Computed values

compound	symmetry	system	theory	electron work function [eV]
(10-17)-oriented W3N2 surface	R-3m, rhombohedral	-	r²SCAN	4.32
Na2BaO	I4/mmm	(110) surface	r²SCAN	2.12